Calculated properties

At the r2SCAN+rVV10 level, Y5H7Se4 [No. 160] shows a theoretical bandgap energy of 1.15 eV. According to r2SCAN, Hf2TcOs [No. 225] has a theoretical bandgap energy of 0.00 eV.